Calculated properties

LiMg2AlTe4 in I-42m, (110) surface, against: water by band alignment (HSE06, as a correction to r²SCAN+rVV10) (remark: about 0.4 eV less on a face of like energy) → depth of the valence band edge below the water oxidation level at pH 7 with the HSE06 hybrid functional 1.04 eV, HSE06 limiting driving force for water splitting at pH 7 on the most stable surface 1.04 eV
(101)-oriented tetragonal Ba2CdTeO6 surface in No. 87, against: water by band alignment (HSE06, as a correction to r²SCAN+rVV10) (remark: about 1.7 eV more on a face of like energy) → depth of the valence band edge below the water oxidation level at pH 7 with the HSE06 hybrid functional 0.15 eV
(010)-oriented orthorhombic ordered Mg0.75Cd0.25Se surface in No. 31, against: water by band alignment (HSE06, as a correction to r²SCAN+rVV10) (remark: about 0.4 eV less on a face of like energy) → depth of the valence band edge below the water oxidation level at pH 7 with the HSE06 hybrid functional 1.61 eV
(0001)-oriented trigonal W4Mo5Se6S36 surface in No. 143, against: water by band alignment (HSE06, as a correction to r²SCAN+rVV10) (remark: about 0.4 eV more on a face of like energy) → depth of the valence band edge below the water oxidation level at pH 7 with the HSE06 hybrid functional 0.52 eV